tetragonal Rb3Mn2Cl7 in I4/mmm | r2SCAN+U+rVV10 | highest phonon frequency ω_max 299 cm^-1 | highest LO phonon frequency at Γ 292 cm^-1 | average phonon frequency ⟨ω⟩ 125 cm^-1 | TD derived from the average phonon frequency 240 K | largest phonon DOS gap 0 cm^-1 | zero-point energy 23.2 meV/atom
monoclinic Ba2ZnSi2O7 in C2/c | r2SCAN | highest phonon frequency ω_max 1051 cm^-1 | highest LO phonon frequency at Γ 1051 cm^-1 | average phonon frequency ⟨ω⟩ 402 cm^-1 | TD derived from the average phonon frequency 772 K | largest phonon DOS gap 165 cm^-1 | zero-point energy 74.8 meV/atom
Ba4In2Te2Se5 in P4/mbm | r2SCAN+rVV10 | highest phonon frequency ω_max 242 cm^-1 | average phonon frequency ⟨ω⟩ 105 cm^-1 | TD derived from the average phonon frequency 201 K | largest phonon DOS gap 36 cm^-1 | zero-point energy 19.5 meV/atom | mass-specific isochoric heat capacity at 298 K 0.221 J/g·K
monoclinic SrAg2TiF8 in P2/m | r2SCAN | highest phonon frequency ω_max 663 cm^-1 | highest LO phonon frequency at Γ 663 cm^-1 | average phonon frequency ⟨ω⟩ 231 cm^-1 | TD derived from the average phonon frequency 443 K | largest phonon DOS gap 93 cm^-1 | zero-point energy 43.0 meV/atom
rhombohedral Ba3Mn2IrO9 in R-3m | r2SCAN+U (remark: may be too low, without LO-TO splitting) | highest phonon frequency ω_max 669 cm^-1
orthorhombic LaYGa2O6 in Pmc21 | r2SCAN | highest phonon frequency ω_max 695 cm^-1 | average phonon frequency ⟨ω⟩ 328 cm^-1 | TD derived from the average phonon frequency 630 K | largest phonon DOS gap 0 cm^-1 | zero-point energy 61.1 meV/atom | mass-specific isochoric heat capacity at 298 K 0.428 J/g·K
Nb2NiSe2S4 in C2/m | r2SCAN+rVV10 (remark: has imaginary modes; may be too low, without LO-TO splitting) | highest phonon frequency ω_max 401 cm^-1
monoclinic TlCrP2O7 in P21/c | r2SCAN+U | highest phonon frequency ω_max 1274 cm^-1 | highest LO phonon frequency at Γ 1274 cm^-1 | average phonon frequency ⟨ω⟩ 482 cm^-1 | TD derived from the average phonon frequency 925 K | largest phonon DOS gap 134 cm^-1 | zero-point energy 89.7 meV/atom
C6O3N6 in P63/m | r2SCAN+rVV10 | highest phonon frequency ω_max 2259 cm^-1 | average phonon frequency ⟨ω⟩ 712 cm^-1 | TD derived from the average phonon frequency 1365 K | largest phonon DOS gap 540 cm^-1 | zero-point energy 132.4 meV/atom | mass-specific isochoric heat capacity at 298 K 1.01 J/g·K
monoclinic Bi2W3O10(TeO3)2 in C2/c | r2SCAN | highest phonon frequency ω_max 973 cm^-1 | average phonon frequency ⟨ω⟩ 356 cm^-1 | TD derived from the average phonon frequency 682 K | largest phonon DOS gap 26 cm^-1 | zero-point energy 66.2 meV/atom | mass-specific isochoric heat capacity at 298 K 0.295 J/g·K
HI in C2/c | r2SCAN+rVV10 | highest phonon frequency ω_max 2066 cm^-1 | highest LO phonon frequency at Γ 2065 cm^-1 | average phonon frequency ⟨ω⟩ 471 cm^-1 | TD derived from the average phonon frequency 903 K | largest phonon DOS gap 1518 cm^-1 | zero-point energy 87.5 meV/atom [experiment: HI (phase not stated): Debye temperature = 73 K (calorimetric, from low-temperature heat capacity)]
monoclinic Ba6PdS5 in C2/m | r2SCAN+rVV10 | highest phonon frequency ω_max 246 cm^-1 | highest LO phonon frequency at Γ 246 cm^-1 | average phonon frequency ⟨ω⟩ 122 cm^-1 | TD derived from the average phonon frequency 233 K | largest phonon DOS gap 23 cm^-1 | zero-point energy 22.6 meV/atom
trigonal CoPtF6 in P-31c | r2SCAN+U | highest phonon frequency ω_max 631 cm^-1 | average phonon frequency ⟨ω⟩ 305 cm^-1 | TD derived from the average phonon frequency 586 K | largest phonon DOS gap 163 cm^-1 | zero-point energy 56.8 meV/atom | mass-specific isochoric heat capacity at 298 K 0.441 J/g·K
Ba3LaO4 in Pmn21 | r2SCAN (remark: has imaginary modes; may be too low, without LO-TO splitting) | highest phonon frequency ω_max 455 cm^-1
orthorhombic Rb2CuBr3 in Pnma | r2SCAN+rVV10 | highest phonon frequency ω_max 171 cm^-1 | highest LO phonon frequency at Γ 171 cm^-1 | average phonon frequency ⟨ω⟩ 88 cm^-1 | TD derived from the average phonon frequency 169 K | largest phonon DOS gap 8 cm^-1 | zero-point energy 16.4 meV/atom
Zr2Cd in I4/mmm | r2SCAN | highest phonon frequency ω_max 214 cm^-1 | average phonon frequency ⟨ω⟩ 126 cm^-1 | TD derived from the average phonon frequency 241 K | largest phonon DOS gap 0 cm^-1 | zero-point energy 23.4 meV/atom | mass-specific isochoric heat capacity at 298 K 0.245 J/g·K
tetragonal MgInGaSe4 in I-4 | r2SCAN+rVV10 | highest phonon frequency ω_max 312 cm^-1 | highest LO phonon frequency at Γ 312 cm^-1 | average phonon frequency ⟨ω⟩ 161 cm^-1 | TD derived from the average phonon frequency 310 K | largest phonon DOS gap 15 cm^-1 | zero-point energy 30.0 meV/atom
orthorhombic Ca2MgBiSb in Cmc21 | r2SCAN+rVV10 | highest phonon frequency ω_max 288 cm^-1 | highest LO phonon frequency at Γ 273 cm^-1 | average phonon frequency ⟨ω⟩ 138 cm^-1 | TD derived from the average phonon frequency 265 K | largest phonon DOS gap 15 cm^-1 | zero-point energy 25.7 meV/atom
fairfieldite (Ca2Mn(PO4)2·2H2O) | r2SCAN+U | highest phonon frequency ω_max 3300 cm^-1 | highest LO phonon frequency at Γ 3300 cm^-1 | average phonon frequency ⟨ω⟩ 707 cm^-1 | TD derived from the average phonon frequency 1357 K | largest phonon DOS gap 1350 cm^-1 | zero-point energy 131.6 meV/atom
monoclinic SrRuO3 in C2/c | r2SCAN (remark: has imaginary modes; may be too low, without LO-TO splitting) | highest phonon frequency ω_max 680 cm^-1
gamma-In2Se3 in P61 | r2SCAN+rVV10 | highest phonon frequency ω_max 241 cm^-1 | highest LO phonon frequency at Γ 241 cm^-1 | average phonon frequency ⟨ω⟩ 132 cm^-1 | TD derived from the average phonon frequency 253 K | largest phonon DOS gap 9 cm^-1 | zero-point energy 24.5 meV/atom
cubic Cd4Be3Si3O12Se in P-43n | r2SCAN | highest phonon frequency ω_max 1024 cm^-1 | average phonon frequency ⟨ω⟩ 458 cm^-1 | TD derived from the average phonon frequency 879 K | largest phonon DOS gap 100 cm^-1 | zero-point energy 85.2 meV/atom | mass-specific isochoric heat capacity at 298 K 0.460 J/g·K
Cu2MnF8 in I-42m | r2SCAN+U (remark: has imaginary modes; may be too low, without LO-TO splitting) | highest phonon frequency ω_max 509 cm^-1
C8H4N2O2 in P21/c | r2SCAN+rVV10 | highest phonon frequency ω_max 3222 cm^-1 | highest LO phonon frequency at Γ 3222 cm^-1 | average phonon frequency ⟨ω⟩ 1022 cm^-1 | TD derived from the average phonon frequency 1961 K | largest phonon DOS gap 1537 cm^-1 | zero-point energy 190.1 meV/atom
tetragonal Ba2InMoO6 in I4/mmm | r2SCAN+U | highest phonon frequency ω_max 799 cm^-1 | average phonon frequency ⟨ω⟩ 284 cm^-1 | TD derived from the average phonon frequency 546 K | largest phonon DOS gap 75 cm^-1 | zero-point energy 52.9 meV/atom | mass-specific isochoric heat capacity at 298 K 0.357 J/g·K
monoclinic PrSbO4 in P21/c | r2SCAN | highest phonon frequency ω_max 773 cm^-1 | highest LO phonon frequency at Γ 773 cm^-1 | average phonon frequency ⟨ω⟩ 355 cm^-1 | TD derived from the average phonon frequency 680 K | largest phonon DOS gap 0 cm^-1 | zero-point energy 66.0 meV/atom
orthorhombic BaCu3InS4 in Ama2 | r2SCAN | highest phonon frequency ω_max 344 cm^-1 | highest LO phonon frequency at Γ 344 cm^-1
rhombohedral AuAlS2 in R-3m | r2SCAN | highest phonon frequency ω_max 504 cm^-1 | highest LO phonon frequency at Γ 504 cm^-1 | average phonon frequency ⟨ω⟩ 242 cm^-1 | TD derived from the average phonon frequency 465 K | largest phonon DOS gap 0 cm^-1 | zero-point energy 45.1 meV/atom
CuInCr4Se8 in F-43m | r2SCAN (remark: may be too low, without LO-TO splitting) | highest phonon frequency ω_max 292 cm^-1
NiCr3(SO4)6 in R3 | r2SCAN+U (remark: may be too low, without LO-TO splitting) | highest phonon frequency ω_max 1264 cm^-1
hexagonal Mg2In in P-62m | r2SCAN | highest phonon frequency ω_max 246 cm^-1 | average phonon frequency ⟨ω⟩ 147 cm^-1 | TD derived from the average phonon frequency 282 K | largest phonon DOS gap 8 cm^-1 | zero-point energy 27.3 meV/atom | mass-specific isochoric heat capacity at 298 K 0.436 J/g·K
monoclinic La2P4O13 in C2/c | r2SCAN | highest phonon frequency ω_max 1284 cm^-1 | highest LO phonon frequency at Γ 1284 cm^-1 | average phonon frequency ⟨ω⟩ 498 cm^-1 | TD derived from the average phonon frequency 956 K | largest phonon DOS gap 148 cm^-1 | zero-point energy 92.7 meV/atom